Compound	Space group	System	Theory	Remark	Result
InSnS3	P-31m, No. 162	-	HSE06+D3(BJ)	without LO-TO splitting	highest Γ-point phonon frequency 367 cm^-1
Y4CSeS2	P2/m, No. 10	-	PBEsol	-	ρ(300 K) 29.3 uOhm cm
ordered Ge0.5Si0.5	Iba2, No. 45	-	PBEsol	-	atomic volume 19.3 Å3/atom
TiSiC2	R3m, No. 160	external pressure of 3 GPa	r²SCAN	-	calculated minimum direct energy gap 1.653 eV
MgScS2	R-3m, No. 166	-	HISS	-	density of states N(E) averaged over approximately EF ± 0.2 eV 0.326 states/eV per atom; mean Fermi velocity ⟨vF⟩ 5.919 10⁵ m/s; arithmetic mean of the Voigt and Reuss shear moduli 61.30 GPa; aggregate Young's modulus Y (VRH) 151.3 GPa; elastic constant C11 175.3 GPa; elastic constant C12 51.74 GPa
LaCuAl3	Fmm2, No. 42	-	SG4	-	density of states N(E) averaged over approximately EF ± 0.4 eV 0.306 states/eV per atom
Ag3InAl6	P-3m1, No. 164	-	WC	-	calculated band gap 0.00 eV
ScNb2B6	P6/mmm	-	LDA	-	atomic volume 9.0 Å3/atom
LiPtAl2	Fm-3m, No. 225	-	PBEsol	-	formation energy from the elements -0.84 eV atom⁻¹
BaCu	Cmcm, No. 63	-	HSE06	doubtful: it relaxed to a cell whose proportions differ from the given one's by over 8%	calculated band gap 0.00 eV
Tl2KGaF6	Fm-3m	-	HSE06+BSE	-	BSE refractive index at 589 nm 1.845
CdZn3Se3Te	P3m1, No. 156	-	SevenNet-0 (machine-learned potential)	-	atomic volume 26.5 Å3/atom
RuIr2	P-3m1, No. 164	-	PBEsol	without LO-TO splitting	highest Γ-point phonon frequency 241 cm^-1
Ca2AgY	P4mm, No. 99	fixed Ca2MgY cell	PBEsol	-	density of states N(E) averaged over approximately EF ± 0.2 eV 1.132 states/eV per atom; mean Fermi velocity ⟨vF⟩ 2.417 10⁵ m/s; free-carrier plasma energy averaged over all directions 2.776 eV; bare in-plane plasma frequency ωp,ab 2.570 eV; Drude ħω_p (c-axis component) 3.150 eV; ρ × λ (directional average) 21.00 10⁻¹⁶ Ω m²
AgHg2InS4	I-42m, No. 121	-	PBEsol	-	atomic volume 24.6 Å3/atom
Ge7S2Se2Te3	C2/m, No. 12	-	PET-OMAD-S (machine-learned potential)	-	bulk modulus 51 GPa
In3Al2N2As3	R3m, No. 160	-	SevenNet-l3i5 (machine-learned potential)	-	elastic constant C11 18.28 GPa; elastic constant C12 103.6 GPa; elastic constant C13 48.98 GPa; elastic constant C33 153.7 GPa; elastic constant C44 15.12 GPa
Ba2CuAgO8	P1	-	PBEsol	doubtful: it relaxed to a cell whose proportions differ from the given one's by over 8%	formation energy from the elements -1.12 eV atom⁻¹
NbCoIrSi2	I-4m2	-	PET-OMat-S (machine-learned potential)	without LO-TO splitting	highest Γ-point phonon frequency 548 cm^-1
BaSrCaFeO5	Imm2, No. 44	-	PBEsol	doubtful: the k-mesh, or the interpolation on it, may be too coarse	magnetic moment per atom 0.31 Bohr magnetons per atom
chalcopyrite ZnGeN2	-	-	LDA	-	formation energy from the elements -0.62 eV atom⁻¹
SrAc2S2H4	I4/mmm, No. 139	-	SevenNet-0 (machine-learned potential)	-	arithmetic mean of the Voigt and Reuss shear moduli 34.02 GPa; aggregate Young's modulus Y (VRH) 86.67 GPa; elastic constant C11 120.8 GPa; elastic constant C12 48.59 GPa; elastic constant C13 43.99 GPa; elastic constant C33 76.35 GPa
AgCuAl2O4	P-6m2, No. 187	-1.2% biaxial strain parallel to (0001)	r²SCAN	-	unit cell dimension a 2.830 Å; c lattice constant 11.81 Å; calculated density 5.865 g/cc; average nearest-neighbour interatomic distance 1.911 Å; minimum first-shell coordination distance d_min of Al 1.898 Å; longest center-to-vertex distance in the Al coordination polyhedron 1.899 Å
CaMg2As2	P-3m1, No. 164	fixed CaMg2P2 cell	DD-PBE0	-	calculated minimum direct energy gap 2.707 eV
BaBi2Al2O7	R32, No. 155	under biaxial strain of +1.5% in the (0001) plane, other dimensions fixed	AM05	-	ΔE vs. the undeformed cell 3.506 meV atom⁻¹; average in-plane stress (σxx + σyy)/2 (tensile > 0) 1.995 GPa
TiWS2Te2	P-6m2, No. 187	+1% axial strain in the [11-20] direction	r²SCAN	-	largest atomic spin magnetic moment 0.102 Bohr magnetons
Sc2InN3	P-3m1, No. 164	-	r2SCAN0	-	calculated band gap 3.11 eV
ZnMg3S3Se	R3m	-	sX-LDA	-	calculated band gap 2.86 eV
In3GaNSb3	Pm	-	HSEsol	-	calculated band gap 0.00 eV
ordered AgTe0.25S1.75	P1, No. 1	+2.4% biaxial strain parallel to (001)	DD-RSH-CAM	-	calculated band gap 2.75 eV
Pt2Mo-type VNi2	-	+3% axial strain in the [001] direction	PBEsol	-	density of states N(E) averaged over approximately EF ± 0.2 eV 0.849 states/eV per atom; mean Fermi velocity ⟨vF⟩ 3.398 10⁵ m/s; ΔE vs. the undeformed cell 8.067 meV atom⁻¹; tension-positive uniaxial stress 7.597 GPa
Rb3RhH6	Fm-3m, No. 225	-2.4% uniaxial deformation along [110], cell otherwise fixed	PBEsol	-	ΔE vs. the undeformed cell 1.340 meV atom⁻¹; tension-positive uniaxial stress -1.152 GPa